Computed values

[r2SCAN+SOC] Ti2WCu in P4/mmm, (110) surface, 6.7 Å film: work function Φ = 4.47 eV
[r²SCAN] PdPt8, (110)-oriented film, approx. thickness: 12 Å, orientation: {100} (parent cubic basis), substitution: Ni for outermost Pt: work function Φ = 4.38 eV
[vdW-DF-cx] RuO2 (ruthenium dioxide) in C2/m, monoclinic, (100) slab, 6.9 Å thick: work function Φ = 5.67 eV [measured: RuO2 (tetragonal, P42/mnm): work function 5.2 eV]
[r²SCAN] SnCu2Pd2 in C2/m, monoclinic, (001) slab, 13.6 Å thick: work function Φ = 4.39 eV
[r2SCAN+SOC] In3Ag2Au5 in C2/c, monoclinic, (001) slab, 5.2 Å thick: work function Φ = 4.33 eV
[MVS] ZnNiIrTa in I-4m2, tetragonal, (100) slab, 7.8 Å thick: work function Φ = 4.75 eV
[TM] NbPtGe in Pnma, (001) surface, 3.7 Å film: work function Φ = 4.25 eV
[r2SCAN+rVV10] Pt4Ag in I4/m, (100) surface, 9.4 Å film: work function Φ = 5.29 eV